DFT results

When PrLiS2 in R-3m, #166 is calculated with DD-RSH-CAM (remark: 4f levels left out), the calculated difference between the lowest direct and fundamental band gaps (E_dir − Eg) in DD-RSH-CAM is 0.87 eV.
When α-LiSiON is calculated with DD-RSH-CAM, the calculated difference between the lowest direct and fundamental band gaps (E_dir − Eg) in DD-RSH-CAM is 0.00 eV.